formula  symmetry  method  result
La2IrCuGe4  Amm2  r2SCAN  electrons per atom (filled shells, La 5d) 2.2; band centre from the Fermi level (filled shells, La 5d) -2.57 eV; electrons per atom (filled shells, La 4f) 0.2; band centre from the Fermi level (filled shells, La 4f) -1.74 eV; electrons per atom (filled shells, Ir 5d) 8.0; band centre from the Fermi level (filled shells, Ir 5d) -2.98 eV
SmCuS2  P2_1/c  r2SCAN  electrons per atom (filled shells, Sm 5d) 1.9; electrons per atom (filled shells, Cu 3d) 9.7; band centre from the valence band top (filled shells, Cu 3d) -2.09 eV; electrons per atom (filled shells, S 3p) 4.8; band centre from the valence band top (filled shells, S 3p) -3.30 eV
Au4SiSb  P-1  r2SCAN  electrons per atom (filled shells, Sb 5p) 3.4; band centre from the Fermi level (filled shells, Sb 5p) -3.24 eV
CuMn2O4 (copper manganite)  Imma  r²SCAN+U  electrons per atom (filled shells, Cu 3d) 9.7; band centre from the Fermi level (filled shells, Cu 3d) -1.68 eV; electrons per atom (filled shells, Mn 3d) 4.9; band centre from the Fermi level (filled shells, Mn 3d) -4.94 eV; electrons per atom (filled shells, O 2p) 5.0; band centre from the Fermi level (filled shells, O 2p) -4.91 eV
Sc2Pd9Te  P4/mmm  r2SCAN  electrons per atom (filled shells, Sc 3d) 1.7; band centre from the Fermi level (filled shells, Sc 3d) -2.66 eV; electrons per atom (filled shells, Pd 4d) 9.3; band centre from the Fermi level (filled shells, Pd 4d) -2.76 eV; electrons per atom (filled shells, Te 5s) 1.8; band centre from the Fermi level (filled shells, Te 5s) -12.38 eV
V2Mo  I4/mmm  r2SCAN  electrons per atom (filled shells, V 3d) 3.9; band centre from the Fermi level (filled shells, V 3d) -1.43 eV; electrons per atom (filled shells, Mo 4d) 5.4; band centre from the Fermi level (filled shells, Mo 4d) -2.15 eV
Sr2Pt4InGe3  P-4m2  r2SCAN  electrons per atom (filled shells, Ge 4s) 1.5; band centre from the Fermi level (filled shells, Ge 4s) -8.99 eV; electrons per atom (filled shells, Ge 4p) 3.0; band centre from the Fermi level (filled shells, Ge 4p) -3.67 eV
Cu2CdSiTe2S2  C2  r2SCAN  electrons per atom (filled shells, Cu 3d) 9.8; band centre from the valence band top (filled shells, Cu 3d) -1.99 eV; electrons per atom (filled shells, Cd 4d) 10; band centre from the valence band top (filled shells, Cd 4d) -9.12 eV; electrons per atom (filled shells, Si 3p) 2.3; electrons per atom (filled shells, Te 5s) 1.8